CaLaCrMoO₆(111̄) slab (Pc, monoclinic); r²SCAN (remark: may be polar); E_surf 1.4 J/m2
ErCd₄ (Imma, orthorhombic); a learned potential, harmonic, on a structure that the potential relaxed and DFT didn't; wavenumber of the lowest-lying q = 0 optical phonon computed with an ML potential (negative for an unstable mode) 40 1/cm; highest Γ-point phonon frequency without LO-TO splitting (machine-learning potential) 160 1/cm; MLIP-predicted frequency of the softest cell-doubling mode (negative for an unstable mode) -19 1/cm; wavenumber of the largest imaginary mode from a machine-learned force field (written as negative, 0 if absent) -19 1/cm; upper limit of the phonon spectrum predicted by an ML potential 161 1/cm
La3YO6 (R-3), (0001) surface; r²SCAN; E_surf 1.0 J/m2
Pb₃CdSe₄ (R3̄m, rhombohedral); HSE; calculated bandgap energy 0.9 eV
Ta₂CN (P4/mmm, tetragonal); r²SCAN; rms Fermi velocity 10.08 10⁵ m/s; plasma frequency ωp along a 9.47 eV; plasma energy along the b direction 9.47 eV; unscreened plasma frequency along c 9.22 eV
BaIrIn4 (Pmma); r²SCAN; shear elastic modulus 32 GPa; Young's modulus 80 GPa
Hf₂Hg (I4/mmm, tetragonal); Meep, on r²SCAN; 365 nm extinction ratio as a wire-grid polarizer 32.9 dB; wire-grid transmittance T at λ = 365 nm 66 %
SrHgCl₄(211) slab (I4₁/a, tetragonal); r²SCAN; valence band maximum below the vacuum level 7.6 eV